Relaxed structures from a DFT study of interstitial Zn at the perfect screw dislocation in GaAs (F-43m)

They can include metastable forms and reference structures, such as a clean host or a free molecule. Learned potentials proposed many of the starting structures, and made any amorphous part.

The defect in the dipole's cell (As288Ga288Zn), relaxed in r2SCAN:
577
Lattice="21.2493 -19.6576 2.0034 20.655 19.6576 -2.0062 0 0 16.0337" pbc="T T T"
Ga 30.111 10.229 -0.991
As 27.783 9.45 -0.776
Ga 13.84 6.892 -0.677
As 13.843 9.345 -0.744
As 25.469 6.18 -0.588
Ga 16.155 10.181 -0.593
Ga 23.124 10.262 -0.581
As 16.153 12.636 -0.551
Ga 25.431 13.559 -0.605
As 18.51 6.126 -0.508
Ga 20.82 6.968 -0.498
As 20.811 9.423 -0.535
As 23.115 12.719 -0.513
Ga 18.462 13.479 -0.468
Ga 18.538 3.674 -0.367
As 18.438 15.933 -0.316
Ga 20.738 16.788 -0.293
Ga 40.721 0.403 0.023
As 20.658 19.237 -0.03
Ga 33.899 0.347 0.095
Ga 5.79 0.483 0.111
As 25.682 -3.675 0.402
Ga 14.12 -2.954 0.379
As 5.688 2.923 0.384
Ga 35.983 3.625 0.43
Ga 27.989 -2.848 0.488
As 33.667 2.779 0.581
Ga 8.004 3.694 0.62
As 11.852 -3.883 0.689
As 8.01 6.16 0.735
Ga 11.811 -6.298 0.764
As 30.415 -6.948 0.855
Ga 31.292 6.916 0.859
As 10.339 9.394 0.991
As 31.287 9.382 0.957
As 9.46 -6.973 1.108
Ga 29.993 -0.107 1.125
Ga 28.972 3.615 1.148
As 28.972 6.098 1.114
Ga 10.33 6.935 1.067
Ga 12.678 10.141 1.235
Ga 32.745 -6.211 1.253
As 12.727 2.784 1.33
Ga 26.617 10.279 1.261
As 26.617 12.739 1.348
As 32.727 -3.761 1.361
As 15.018 6.09 1.374
Ga 24.3 6.996 1.423
As 17.325 9.378 1.427
As 24.297 9.453 1.404
Ga 7.041 -2.768 1.522
As 26.646 2.855 1.534
Ga 15.03 3.633 1.518
As 21.988 6.158 1.512
Ga 17.332 6.923 1.474
Ga 19.637 10.219 1.472
As 19.626 12.673 1.528
Ga 14.994 13.434 1.454
Ga 21.935 13.516 1.517
As 4.74 -3.639 1.579
Ga 35.037 -2.947 1.629
Ga 22.006 3.703 1.649
As 10.711 -0.569 1.658
As 19.705 2.852 1.673
As 21.9 15.969 1.681
Ga 12.944 0.369 1.916
Ga 26.587 0.398 1.913
As 17.494 -0.454 2.018
As 24.318 -0.415 1.996
Ga 2.282 0.44 2.002
Ga 19.784 0.404 1.96
As 35.011 -0.5 2.057
As 6.959 -0.333 2.093
Ga 37.294 0.374 2.068
As 20.008 -16.804 2.289
Ga 22.311 -15.952 2.305
As 22.186 -3.699 2.294
Ga 17.565 -2.906 2.272
Ga 24.485 -2.852 2.34
As 22.286 -13.497 2.442
As 19.919 -6.99 2.442
Ga 22.228 -6.151 2.449
As 15.264 -3.755 2.4
As 37.18 2.82 2.382
Ga 4.535 3.731 2.406
Ga 17.632 -12.738 2.486
Ga 24.598 -12.661 2.517
As 17.621 -10.282 2.537
As 24.596 -10.202 2.549
Ga 19.934 -9.444 2.49
Ga 15.275 -6.21 2.534
As 15.316 -13.572 2.581
As 26.915 -6.903 2.617
As 29.265 -3.614 2.64
Ga 10.61 -2.915 2.608
Ga 12.961 -9.49 2.745
Ga 26.91 -9.36 2.685
As 9.176 3.011 2.722
Ga 32.498 3.634 2.717
As 12.964 -7.037 2.764
Ga 29.251 -6.096 2.799
As 32.474 6.098 2.813
Ga 30.113 10.233 3.009
Ga 9.076 0.607 3.068
As 11.525 6.104 3.14
As 33.942 -7.077 3.244
Ga 8.289 -6.102 3.176
As 30.13 3.013 3.209
Ga 11.525 3.638 3.231
Ga 27.797 6.955 3.173
As 27.792 9.425 3.211
Ga 13.847 6.902 3.345
As 13.843 9.357 3.286
As 8.314 -3.631 3.356
Ga 31.579 -2.936 3.394
Ga 29.893 0.62 3.416
As 25.471 6.174 3.409
Ga 16.159 10.18 3.422
Ga 23.121 10.254 3.425
Ga 25.426 13.55 3.393
Ga 25.483 3.721 3.534
As 18.503 6.113 3.501
Ga 20.814 6.958 3.509
As 20.807 9.414 3.473
As 16.155 12.635 3.469
As 23.113 12.709 3.492
Ga 18.463 13.479 3.547
As 36.235 -3.77 3.605
Ga 3.545 -2.831 3.644
As 16.215 2.81 3.584
Ga 18.526 3.657 3.645
Ga 38.532 -2.911 3.716
As 23.174 2.885 3.668
As 18.435 15.933 3.703
Ga 20.734 16.791 3.724
As 38.503 -0.46 3.998
As 3.388 -0.392 3.988
As 20.927 -0.43 3.992
As 27.757 -0.364 4.006
Ga 16.26 0.372 3.965
Ga 23.192 0.439 3.96
Ga 40.78 0.405 4.024
As 20.661 19.239 4.01
As 13.934 -0.484 4.067
Ga 5.655 0.44 4.073
Ga 33.915 0.377 4.123
As 23.482 -16.769 4.285
Ga 18.833 -15.992 4.326
As 18.725 -3.731 4.293
Ga 21.022 -2.878 4.265
Ga 18.755 -6.184 4.439
As 25.678 -3.652 4.408
Ga 14.075 -2.928 4.386
As 31.691 -0.6 4.449
As 5.711 2.908 4.394
Ga 36.002 3.638 4.448
As 18.806 -13.538 4.47
As 25.763 -13.473 4.528
Ga 21.118 -12.696 4.455
As 21.105 -10.241 4.497
Ga 23.419 -9.403 4.536
As 16.448 -7.024 4.525
As 23.405 -6.947 4.48
Ga 27.985 -2.8 4.499
Ga 14.146 -12.763 4.63
Ga 16.455 -9.478 4.558
Ga 25.719 -6.109 4.575
As 33.693 2.796 4.628
Ga 28.077 -12.656 4.701
As 14.143 -10.312 4.702
As 28.079 -10.204 4.711
As 11.742 -3.666 4.673
Ga 7.999 3.833 4.681
Ga 11.757 -6.152 4.763
As 7.99 6.254 4.759
Ga 30.406 -9.429 4.943
As 30.417 -6.973 4.866
Ga 31.285 6.942 4.88
As 10.342 9.409 5.001
As 31.288 9.402 4.964
As 9.45 -6.958 5.119
Ga 10.336 6.952 5.074
Ga 32.771 -6.313 5.222
As 28.946 6.205 5.182
Ga 26.611 10.271 5.25
As 32.813 -3.896 5.316
Ga 28.913 3.763 5.267
Ga 12.671 10.172 5.264
As 26.604 12.728 5.348
As 12.722 2.733 5.371
As 15.016 6.067 5.388
Ga 24.3 6.989 5.428
As 17.327 9.372 5.439
As 24.295 9.445 5.407
Ga 7.06 -2.809 5.496
Ga 15.03 3.604 5.541
As 21.987 6.156 5.518
Ga 17.33 6.913 5.486
Ga 19.64 10.215 5.481
As 19.633 12.672 5.538
Ga 14.987 13.44 5.469
Ga 21.944 13.52 5.525
As 4.746 -3.655 5.579
Ga 35.082 -2.962 5.621
As 26.617 2.925 5.564
Ga 9.04 0.555 5.672
As 19.707 2.851 5.681
Ga 22.009 3.703 5.657
As 21.913 15.975 5.688
Ga 19.766 0.403 5.949
Ga 26.583 0.484 5.919
As 17.489 -0.461 5.972
As 35.143 -0.512 5.993
As 6.831 -0.389 6.025
As 24.324 -0.39 6.003
Ga 37.386 0.376 6.043
Ga 12.852 0.328 6.133
Ga 2.293 0.441 6.055
As 20.014 -16.805 6.295
Ga 22.314 -15.957 6.31
As 22.188 -3.69 6.307
Ga 17.555 -2.909 6.27
Ga 24.485 -2.832 6.349
As 22.29 -13.502 6.449
As 15.258 -3.76 6.382
As 37.201 2.813 6.387
Ga 4.535 3.731 6.388
Ga 17.634 -12.731 6.497
Ga 24.601 -12.663 6.527
Ga 19.935 -9.439 6.502
As 19.92 -6.985 6.455
Ga 15.275 -6.214 6.53
Ga 22.23 -6.144 6.46
As 15.32 -13.564 6.6
As 17.622 -10.276 6.551
As 24.59 -10.21 6.556
As 26.898 -6.934 6.617
As 29.226 -3.671 6.614
Ga 12.961 -9.48 6.721
Ga 26.908 -9.391 6.687
As 12.958 -7.026 6.712
As 9.172 2.869 6.655
Ga 32.439 3.642 6.742
Ga 29.221 -6.127 6.797
Ga 10.609 -3.016 6.821
As 32.462 6.108 6.824
As 31.67 -0.62 6.973
Ga 30.108 10.242 7.023
As 10.696 -0.59 7.081
As 11.51 6.101 7.143
Ga 8.269 -6.111 7.191
Ga 31.567 -3.047 7.206
As 30.102 2.91 7.196
Ga 11.481 3.639 7.207
Ga 27.758 7.05 7.201
As 27.773 9.488 7.23
As 33.922 -7.036 7.288
Ga 13.841 6.89 7.348
As 13.845 9.344 7.287
As 8.272 -3.654 7.393
As 25.46 6.195 7.431
Ga 16.158 10.18 7.43
Ga 23.129 10.261 7.432
Ga 25.434 13.557 7.402
As 18.515 6.123 7.512
Ga 20.825 6.965 7.52
As 20.815 9.42 7.483
As 16.154 12.636 7.477
As 23.119 12.717 7.503
As 36.223 -3.766 7.632
Ga 3.561 -2.823 7.647
As 16.244 2.815 7.604
Ga 25.469 3.742 7.578
Ga 18.463 13.478 7.553
Ga 38.52 -2.909 7.734
As 23.166 2.893 7.687
Ga 18.542 3.671 7.656
As 18.436 15.931 7.71
Ga 20.736 16.786 7.729
As 27.711 -0.408 7.924
Ga 33.817 0.318 7.922
As 38.467 -0.461 8.034
As 3.489 -0.38 8.012
As 20.901 -0.42 8.006
Ga 16.429 0.381 7.977
Ga 23.182 0.445 7.971
Ga 40.743 0.403 8.049
As 20.654 19.235 8.004
As 14.187 -0.503 8.058
Ga 5.792 0.485 8.131
Ga 29.895 0.611 8.102
As 23.48 -16.765 8.299
Ga 18.845 -15.988 8.336
As 18.716 -3.721 8.301
Ga 21.015 -2.868 8.274
Ga 18.749 -6.176 8.449
As 25.675 -3.663 8.408
Ga 14.122 -2.952 8.398
As 5.69 2.924 8.402
Ga 35.979 3.612 8.438
As 18.812 -13.536 8.475
As 25.767 -13.471 8.54
Ga 21.121 -12.696 8.461
As 21.108 -10.242 8.504
Ga 23.42 -9.404 8.545
As 16.438 -7.013 8.535
As 23.405 -6.951 8.487
Ga 27.982 -2.82 8.484
Ga 14.133 -12.744 8.64
Ga 16.447 -9.47 8.568
Ga 25.718 -6.116 8.578
As 33.667 2.743 8.595
Ga 8.006 3.697 8.638
Ga 28.074 -12.632 8.746
As 14.126 -10.281 8.709
As 28.078 -10.184 8.737
As 11.854 -3.879 8.706
Ga 11.813 -6.293 8.781
As 8.012 6.163 8.753
As 30.407 -6.955 8.869
Ga 31.291 6.97 8.889
Ga 30.412 -9.416 8.956
As 10.339 9.402 9.009
As 31.295 9.425 8.976
As 9.461 -6.963 9.122
Ga 10.332 6.941 9.085
Ga 32.719 -6.165 9.234
Ga 28.952 3.862 9.2
As 28.939 6.281 9.166
Ga 12.667 10.181 9.244
As 32.704 -3.693 9.328
As 12.728 2.786 9.349
Ga 26.61 10.304 9.278
As 15.021 6.091 9.395
Ga 24.298 7.009 9.445
As 17.328 9.38 9.448
As 24.297 9.463 9.423
As 26.616 12.758 9.364
Ga 7.042 -2.767 9.538
Ga 15.032 3.634 9.539
As 21.99 6.161 9.534
Ga 17.335 6.924 9.493
Ga 19.641 10.219 9.49
As 19.628 12.674 9.548
Ga 14.978 13.46 9.467
Ga 21.938 13.515 9.535
As 4.742 -3.641 9.593
Ga 35.032 -2.927 9.622
As 26.671 2.919 9.555
As 10.713 -0.566 9.674
As 19.711 2.853 9.699
Ga 22.011 3.706 9.677
As 21.9 15.967 9.7
Ga 12.945 0.371 9.935
Ga 26.614 0.452 9.911
As 34.923 -0.486 9.962
As 24.344 -0.387 10.006
Ga 2.278 0.439 10.028
Ga 19.791 0.408 10.007
Ga 37.235 0.371 10.035
As 17.501 -0.451 10.051
As 6.96 -0.332 10.112
As 20.016 -16.804 10.307
Ga 22.316 -15.95 10.323
As 22.195 -3.687 10.31
Ga 17.57 -2.901 10.296
As 15.27 -3.748 10.42
Ga 24.495 -2.828 10.352
As 37.177 2.816 10.389
Ga 4.536 3.733 10.424
As 22.288 -13.497 10.459
Ga 17.629 -12.741 10.501
Ga 24.598 -12.66 10.535
Ga 19.935 -9.441 10.507
As 19.923 -6.985 10.459
Ga 22.233 -6.141 10.466
As 15.313 -13.58 10.594
As 17.622 -10.282 10.554
As 24.594 -10.202 10.566
As 26.907 -6.906 10.628
Ga 15.282 -6.201 10.552
As 29.241 -3.632 10.615
Ga 10.613 -2.91 10.625
Ga 30.069 0.677 10.562
Ga 26.907 -9.361 10.701
As 9.177 3.014 10.739
Ga 32.482 3.664 10.711
Ga 12.971 -9.469 10.763
As 12.971 -7.021 10.782
Ga 29.235 -6.098 10.806
As 32.488 6.125 10.818
Ga 30.118 10.258 11.034
Ga 9.077 0.608 11.084
As 30.133 3.046 11.134
As 33.917 -7.023 11.245
Ga 8.292 -6.094 11.192
Ga 11.525 3.642 11.248
As 11.525 6.109 11.157
Ga 27.772 7.05 11.218
As 27.782 9.494 11.247
Ga 31.52 -2.864 11.324
As 13.836 9.377 11.291
As 8.317 -3.625 11.373
As 25.471 6.199 11.435
Ga 13.844 6.917 11.356
Ga 16.154 10.194 11.434
Ga 23.123 10.258 11.447
Ga 25.428 13.55 11.416
Ga 25.495 3.743 11.547
As 18.504 6.116 11.52
Ga 20.815 6.962 11.529
As 20.81 9.417 11.492
As 16.145 12.651 11.479
As 23.114 12.712 11.512
As 36.205 -3.742 11.622
As 16.218 2.812 11.603
Ga 18.456 13.488 11.56
Ga 38.508 -2.901 11.73
Ga 3.546 -2.836 11.661
As 23.194 2.895 11.695
Ga 18.527 3.661 11.665
As 18.422 15.943 11.715
Ga 20.724 16.792 11.738
As 27.997 -0.291 11.856
As 31.566 -0.488 11.998
As 38.429 -0.451 12.002
As 3.388 -0.396 12.009
As 20.982 -0.415 12.028
Ga 16.26 0.374 11.989
Ga 23.269 0.448 12.004
Ga 40.728 0.402 12.038
As 20.636 19.241 12.017
As 13.934 -0.48 12.087
Ga 5.654 0.44 12.091
Ga 33.827 0.356 12.067
As 23.482 -16.769 12.305
Ga 18.831 -15.995 12.338
As 18.742 -3.721 12.313
Ga 21.042 -2.865 12.287
As 25.704 -3.626 12.415
Ga 14.079 -2.923 12.404
As 5.711 2.909 12.411
As 18.806 -13.538 12.483
As 25.765 -13.471 12.545
Ga 21.118 -12.693 12.471
As 21.109 -10.236 12.513
As 16.458 -7.014 12.541
As 23.417 -6.934 12.495
Ga 18.766 -6.174 12.457
Ga 28.003 -2.73 12.455
Ga 36 3.638 12.453
Ga 14.155 -12.748 12.641
Ga 16.464 -9.468 12.574
Ga 23.424 -9.394 12.553
Ga 25.734 -6.089 12.589
As 33.697 2.792 12.6
Ga 28.079 -12.65 12.718
As 14.153 -10.298 12.716
As 28.081 -10.197 12.726
As 11.745 -3.657 12.692
Ga 7.999 3.835 12.697
Ga 11.762 -6.141 12.782
As 7.99 6.257 12.776
As 30.414 -6.955 12.875
Ga 31.307 6.96 12.889
Ga 30.407 -9.413 12.959
As 10.341 9.419 13.017
As 31.299 9.416 12.98
As 9.454 -6.939 13.14
Ga 10.336 6.96 13.09
Ga 32.753 -6.231 13.227
Ga 28.975 3.813 13.211
As 28.964 6.242 13.169
As 32.765 -3.797 13.291
Ga 12.667 10.195 13.268
Ga 26.608 10.283 13.296
As 12.719 2.735 13.386
As 15.013 6.073 13.397
As 17.324 9.378 13.45
As 24.294 9.451 13.433
As 26.603 12.736 13.381
Ga 7.061 -2.809 13.514
As 21.988 6.16 13.539
Ga 17.327 6.919 13.499
Ga 24.3 6.995 13.452
Ga 19.637 10.22 13.496
As 19.63 12.677 13.55
Ga 14.977 13.457 13.481
Ga 21.941 13.522 13.541
As 4.747 -3.655 13.598
Ga 35.046 -2.918 13.642
As 26.679 2.965 13.565
Ga 15.027 3.609 13.553
Ga 9.04 0.556 13.688
As 19.711 2.854 13.698
Ga 22.013 3.707 13.672
As 21.911 15.977 13.7
Ga 26.825 0.525 13.838
As 17.501 -0.457 13.988
As 35.017 -0.472 14.023
As 6.833 -0.389 14.041
As 24.507 -0.36 14.027
Ga 19.784 0.405 13.965
Zn 30.717 0.557 14.04
Ga 12.846 0.329 14.149
Ga 2.277 0.439 14.067
Ga 37.295 0.37 14.059
As 20.003 -16.806 14.312
Ga 22.307 -15.959 14.326
As 22.221 -3.671 14.325
Ga 17.562 -2.904 14.286
As 15.264 -3.756 14.399
Ga 24.529 -2.812 14.365
As 37.183 2.815 14.403
Ga 4.531 3.73 14.405
As 22.288 -13.503 14.465
Ga 17.636 -12.728 14.512
Ga 24.6 -12.661 14.543
Ga 19.942 -9.432 14.518
As 19.934 -6.974 14.472
Ga 15.281 -6.208 14.546
Ga 22.246 -6.13 14.477
As 15.324 -13.562 14.61
As 17.629 -10.271 14.567
As 24.593 -10.206 14.572
As 26.908 -6.924 14.633
As 29.235 -3.64 14.624
Ga 12.97 -9.47 14.736
Ga 26.912 -9.383 14.702
As 12.964 -7.018 14.728
As 9.171 2.87 14.671
Ga 32.467 3.635 14.696
Ga 29.229 -6.102 14.809
Ga 10.609 -3.014 14.839
As 32.481 6.1 14.828
As 30.173 2.767 15.012
As 10.693 -0.59 15.099
Ga 8.269 -6.108 15.216
Ga 11.479 3.641 15.222
As 11.509 6.103 15.158
Ga 27.784 6.998 15.225
As 33.91 -7.009 15.288
Ga 31.577 -3.067 15.268
As 8.272 -3.652 15.414
As 36.206 -3.746 15.642
As 16.24 2.816 15.615
Ga 25.482 3.725 15.577
Ga 38.507 -2.899 15.75
Ga 3.56 -2.823 15.663
As 31.769 -0.717 15.748
As 23.176 2.89 15.696
As 38.434 -0.452 16.042
As 3.486 -0.381 16.02
As 20.943 -0.416 16.006
As 27.847 -0.417 16.043
Ga 16.423 0.381 15.984
Ga 23.242 0.441 15.959
As 14.183 -0.504 16.07
As 23.474 -16.767 16.314
As 18.724 -3.717 16.315
Ga 21.026 -2.865 16.285
Ga 18.831 -15.992 16.352
As 18.808 -13.538 16.492
Ga 21.118 -12.698 16.477
As 21.108 -10.243 16.521
As 23.408 -6.953 16.506
Ga 18.754 -6.173 16.464
As 25.765 -13.472 16.556
Ga 16.452 -9.467 16.584
Ga 23.42 -9.406 16.562
As 16.442 -7.011 16.55
Ga 25.723 -6.125 16.598
Ga 14.144 -12.741 16.652
As 14.131 -10.279 16.724
Ga 28.073 -12.632 16.762
As 28.078 -10.183 16.753
Ga 30.409 -9.411 16.974
